First-principles data

CoB (space group No. 62) (pH: 7.4) was studied in RPBE, where its potential at which OH adsorbs equals -0.08 V and its electrosorption valency of OH equals -1.1.

Within HSE06, baddeleyite TiO2 is found to have a calculated band gap E_g of 3.84 eV. In the lab, TiO2 (phase not stated) shows a band gap of 3.0 eV (298 K).

KLuTe2 (space group No. 194) was studied in HSE06, where its atomic volume equals 34.8 Å³ per atom.

Pd2OF2 (space group No. 15) was studied in r2SCAN, where its ΔH_f equals -0.79 eV per atom.

AgOsO3 (space group No. 167) was studied in r2SCAN, where its calculated band gap E_g equals 0.39 eV.

Rb2CrO4 (space group No. 12) was studied in r2SCAN, where its Raman shift of the strongest line above 50 cm⁻¹ equals 897 cm⁻¹, its differential Raman cross-section per unit volume of the most intense peak above 50 cm⁻¹ equals 67.5 10⁻⁹ per cm and steradian, its total Raman scattering efficiency above 50 cm⁻¹ (excluding LO modes) equals 365.6 10⁻⁹ per cm and steradian, its area fraction of the most intense Raman band among all bands above 50 cm⁻¹ (excluding longitudinal modes) equals 18 % and its highest zone-centre vibrational wavenumber excluding the longitudinal-optical (LO) shift equals 931 cm⁻¹.

Within r2SCAN+rVV10, NaBC (space group No. 194) is found to have a static dielectric constant ε_0 of 10.6.

Within HSE06, Cu5Fe2Cr3O10 (space group No. 12) is found to have a ΔH_f of -1.54 eV per atom.

Mn2Ni2Pt3Au (space group No. 47) was studied in PBE, where its density ρ equals 14.68 g/cc, its energy relative to competing phases equals 37 meV per atom, its cohesion energy equals 4.85 eV per atom and its electronic density of states at the Fermi level N(E_F) equals 0.83 per eV per atom.

Within HSE06, cubic NaClO3 is found to have a calculated direct gap E_g^dir of 7.52 eV.

CuCr4VS8 (space group No. 156) was studied in r2SCAN, where its magnetic moment per atom equals 0.00 μB/atom.

Within r2SCAN+rVV10, LiYCdTe3 (space group No. 160) is found to have a density ρ of 5.04 g/cc, an energy relative to competing phases of 43 meV per atom and a cohesion energy of 3.62 eV per atom.

LaCrN3 (space group No. 15) was studied in r2SCAN, where its ΔH_f equals -0.97 eV per atom.

Within r2SCAN+U, YFeO3 (space group P63cm) is found to have a calculated band gap E_g of 1.91 eV. As measured, YFeO3 (Pnma) has a band gap of 2.6 eV (n-type electrode).

Within r2SCANh, CsSb3O4Cl2 (space group No. 1) is found to have a calculated band gap E_g of 4.70 eV.

CrB-type SrSi was studied in r2SCAN, where its magnetic moment per atom equals 0.00 μB/atom.